Simulation summary

HSE06 gives BaPd8P2 (C2/m) (remark: doubtful: it includes the strain energy of another functional's geometry) an E_f of -0.7 eV per atom.
r²SCAN gives HfTiMnRh (No. 99) an E_f of -0.5 eV per atom.
GGA-PBEsol predicts that a neutral La vacancy in La2Pt2Pd4B (I4/mmm) (36-atom cell, from the pure elements) has an E_form of 3.3 eV.
PET-OMat-S (machine-learned potential) gives I substituting for Se (site 2 of 3) in HfSn3S5Se3 (Cm) (1 in 6) a substitution energy E_sub of -0.1 eV.
HSE06 gives the (010) surface of ScTa2Ru (Immm) (9.0 Å film) a theoretical band gap of 0.0 eV.
HSE06+D3 predicts that a sheet of MgPbBr4 (P2/m) (2 layers) has a CBM effective mass of 0.37 mₑ.
r²SCAN predicts that neutral V_{Mg} (site 2 of 2) in Mg2Zn5S7 (No. 160) (42-atom simulation cell, with respect to the elemental phases) has an E_form of 6.3 eV.
PET-OMat-S (machine-learned potential) predicts that I_{Te} in Hg4S2SeTe (No. 121) (on 1 of 4 sublattice sites) has a substitution energy E_sub of -0.4 eV.
GGA-PBEsol gives LaYO3 (No. 31) a ΔE_mix vs. Pnma Y2O3 and Pnma La2O3 of 34.89 meV atom⁻¹.
BEEF-vdW gives neutral H_{i} in Fe3Pt2Ni3 (No. 99) (32-atom simulation cell) a DOS near E_F (about ±0.4 eV) of 0.918 states/eV per atom, a spin polarization near E_F of -52.38 %, a M_tot per cell of 44.49 μ_B and a largest single-site spin moment (m_max) of 2.928 μ_B.
GGA-PBEsol gives Ga2AlB5N8 (No. 160) a theoretical width of the largest electronic gap close to E_F of 1.896 eV and a theoretical energy of the lowest unoccupied state relative to the highest occupied state of 1.896 eV.
HSE12s predicts that a (110) film of Mn2CoZn (about 8 Å thick) has a theoretical band gap of 0.0 eV.
r²SCAN-L gives neutral V_{Ni} (site 2 of 2) in HfTaNi6 (No. 187) (24-atom simulation cell) a DOS near E_F (about ±0.4 eV) of 0.506 states/eV per atom.
r²SCAN gives FePb2 (I4/mcm) a cell volume per atom of 23 Å^3/atom.
GGA-PBEsol gives As_{Se} in Cu2InSeS2 (No. 9) (on 1 of 6 sublattice sites) a substitution energy E_sub of 1.0 eV.
GGA-PBEsol predicts that CaPdAlSi2 (I-4m2) has a DOS near E_F (about ±0.2 eV) of 0.218 states/eV per atom, a G_Hill of 55.98 GPa, a Young's modulus E in the Hill approximation of 142.1 GPa, a C11 of 165.8 GPa, a C12 of 51.45 GPa and a C13 of 71.23 GPa.
r²SCAN+D3(BJ) predicts that neutral Zr_{Nb} in Zr3Nb2Ge3 (No. 193) (32-atom simulation cell, with respect to the elemental phases) has an E_form of -0.3 eV.
r²SCAN gives a slab model of the (010) surface of MgCdZnTe3 (thickness t ≈ 9 Å (ordered-cell indices), S substitution at the outermost Te sites) a theoretical lowest direct bandgap of 1.920 eV.
r²SCAN+rVV10 predicts that the (110) surface of MoRh3Zn2 (No. 123) (6.0 Å thick film) has a DOS near E_F (about ±0.2 eV) of 0.795 states/eV per atom.
HSE06 gives the (110) surface of IrGeP (No. 31) (10.1 Å thick film) a specific surface energy of 1.5 J m-2.
SCAN+rVV10 gives the (100) surface of SrTiIr (No. 129) (4.3 Å thick film) a work function Φ of 2.7 eV.
r²SCAN+rVV10 predicts that the (100) surface of D022 TaNi3 (3.6 Å thick film) has a specific surface energy of 3.3 J m-2.
GGA-PBEsol gives neutral V_{P} in Y3PO3 (No. 2) (28-atom simulation cell) a M_tot per cell of 0.998 μ_B and a largest single-site spin moment (m_max) of 0.033 μ_B.
r²SCAN predicts that a slab model of the (10-10) surface of Fe3Al (~9 Å thick ({10-10} of the parent hexagonal lattice), outermost Fe replaced by Ni) has a magnetic moment per atom of 1.6 Bohr magnetons per atom.